First-principles data

The (10-17) face of As2 Hf1 Mg1 (R-3m, #166) was studied in r2SCAN, where its work function φ equals 4.2 eV.

Mg2 Na3 Nb9 Ru2 (P4/mmm, #123) was studied in r2SCAN, where its modulus of rigidity (G) equals 19 GPa and its tensile modulus equals 50 GPa.

Within r2SCAN, the (11-26) face of As4 Ga4 S1 Zn1 (R3m, #160) (remark: may be polar) is found to have a γ_surf of 0.9 J/m².

Cs1 O8 Pd2 Rh2 (P2_1/m, #11) was studied in r2SCAN, where its density equals 4.93 g/cm3, its decomposition energy ΔEd (compound minus competing phases) equals 0 meV per atom, its cohesive energy of the solid equals 4.15 eV/atom and its density of states at the Fermi level equals 0.15 per eV per atom.

stannite Ag2ZnSnTe4 (face: (0 0 1)) was studied in r²SCAN+rVV10, with faces that a learned potential relaxed and DFT didn't, where its E_form of a 5 nm particle from MLFF-relaxed slabs not re-relaxed in DFT equals -0.112 eV/atom.

Within HSE06, Bi2 O1 Sr4 (I4/mmm, #139) is found to have a calculated smallest valence-to-conduction band separation at the same k-point of 1.62 eV.

Within r²SCAN+rVV10, CsHf8Zn2Bi4 (P4/mmm) is found to have an E_form of -0.3 eV/atom.

Ge2 Sc1 Ti1 Y2 (Cmcm, #63) was studied in r2SCAN, where its compression modulus equals 82 GPa.

Within r2SCAN, Hf3TaNi4GaSn3 (P-42m) is found to have an E_form of -0.6 eV/atom.

cubic Laves phase lanthanum dialuminide was studied in r2SCAN, where its compression modulus equals 70 GPa. In experiments on LaAl2 (Fd-3m), the bulk modulus is 69 GPa.

Within r2SCAN, ThGeO4 (thorium orthogermanate) (I4_1/amd, #141) is found to have a compression modulus of 169 GPa. Experimentally, it has a bulk modulus of 186 GPa (zircon).

SnMoAs22Te12Se24 (P1) was studied in r²SCAN+rVV10 (remark: the magnetic order is undecided), where its maximum on-site magnetic moment equals 1.79 Bohr magnetons, its net magnetization equals 0.02 T and its E(lowest non-FM order) − E(FM) equals 0.0 meV per magnetic atom.

K2 O3 Sn2 (I2_13, #199) was studied in r²SCAN+rVV10, where its density equals 4.26 g/cm3, its decomposition energy ΔEd (compound minus competing phases) equals -50 meV per atom and its cohesive energy of the solid equals 4.11 eV/atom. Experimentally, K2 O3 Sn2 (rhombohedral, R-3m) has a density of 3.98 g/cm³.

Within r2SCAN, In16 O55 Se1 Sn16 (P-43m, #215) is found to have an E_form of -1.7 eV/atom.

Within derived from HSE06, and from the study of doping limits (r²SCAN+rVV10, against HSE06's band edges), ZnTiN2 (zinc titanium nitride) (Pm, #6) is found to have an energy difference between the n-type and p-type doping limits of 0.29 eV.

Within r²SCAN+rVV10, CuCrP2Se6 (C2) is found to have an exfoliation energy per unit area of 17.6 meV/Å^2 and a non-dispersion part of the exfoliation energy of 3.4 meV/Å^2.

MgGa2TeSe3 (P1) was studied in r²SCAN+rVV10, where its calculated band gap equals 2.2 eV.

C7 Sc4 Ta3 (R-3m, #166) was studied in PBEsol, where its magnetic moment equals 0.0 μ_B/atom.

F3 Hg1 K1 (Pm-3m, #221) was studied in r2SCAN, where its E_form equals -2.1 eV/atom.

Within r²SCANh, Lu3 O7 Ta1 (C222_1, #20) is found to have a calculated band gap of 4.8 eV.

Within r²SCAN+U, Ca8PbCu7F32 (Cmmm) is found to have an E_form of -3.1 eV/atom.

Within r²SCAN+rVV10, B1 Bi12 O20 (I23, #197) is found to have an average surface energy γ_avg of the Wulff particle of 0.67 J/m², a flatness of the Wulff polyhedron of 1, a Wulff shape elongation of 1, a Wulff shape sphericity Ψ of 0.97 and a 5 nm particle formation energy of -1.327 eV/atom.

Within HSE06, BiIrS3 (Pnma) is found to have a calculated smallest valence-to-conduction band separation at the same k-point of 1.82 eV.

The (102) face of ordered Hg0.75Zn0.25Te (I-42m, #121) was studied in r²SCAN+rVV10, where its γ_surf equals 0.3 J/m².

LiBC (lithium borocarbide) (P6_3/mmc, #194) was studied in HSE06+D3, where its calculated smallest valence-to-conduction band separation at the same k-point equals 1.98 eV and its density equals 2.28 g/cm3.

MnAs2O4 (P21/c) was studied in r²SCAN+U+rVV10, where its density equals 4.26 g/cm3 and its decomposition energy ΔEd (compound minus competing phases) equals -26 meV per atom.

Ba2 Cu19 Li9 (P-3m1, #164) was studied in r²SCAN+rVV10, where its average volume per atom equals 17 Å3/atom.

Au2 Rh6 Te1 Zn6 (P-4m2, #115) was studied in r2SCAN, where its E_form equals -0.3 eV/atom.

Within r²SCAN+U, Al2 Ni7 O10 (P-1, #2) is found to have a magnetic moment of 0.0 μ_B/atom.

Within r²SCAN+rVV10, As1 B2 P1 (Pna2_1, #33) is found to have a density of 4.21 g/cm3, a decomposition energy ΔEd (compound minus competing phases) of 20 meV per atom and a cohesive energy of the solid of 5.09 eV/atom.

Within r²SCAN+rVV10, the (001) surface of V2Mo3O12 (P21/c) is found to have a γ_surf of 0.5 J/m².

The (0001) surface of Cs3C14 (P-3m1) was studied in r²SCAN+rVV10, where its γ_surf equals 0.2 J/m².